First-principles data

Within DFT (PBEsol), LaAu4Ag (F-43m) is found to have a B_0 of 127 GPa.
Hf4Se3S (C2) was studied in DFT (PBEsol), where its B_0 equals 147 GPa.
Within MACE-MPA-0 (machine-learned potential), Co2NiRh (Pmm2) is found to have a B_0 of 219 GPa.
Ca2GaPt2 (Immm) was studied in r2SCAN meta-GGA, where its B_0 equals 88 GPa.
CoCuMnV (Pmmm) was studied in DFT-LDA (remark: doubtful), where its B_0 equals 238 GPa.
CaKO6Ta2 (Fm-3m) was studied in DFT (PBEsol), where its B_0 equals 205 GPa.
Within BEEF-vdW, NiCu2Al4 (Cmmm) (on the lattice of IrCu2Al4) is found to have a B_0 of 95 GPa.
BCo (Pnma) was studied in HSE06 hybrid DFT, where its B_0 equals 343 GPa.
Within PET-OMat-S (machine-learned potential), CaPdSb (P63/mmc) is found to have a B_0 of 51 GPa.
NiPd2RuSi4 (Pm) was studied in MACE-MPA-0 (machine-learned potential), where its B_0 equals 161 GPa.
Within MACE-MPA-0 (machine-learned potential), FeMn3Pd2 (P4/mmm) is found to have a B_0 of 137 GPa.
Au4CoCu5 (P3m1) was studied in PET-OMat-S (machine-learned potential), where its B_0 equals 136 GPa.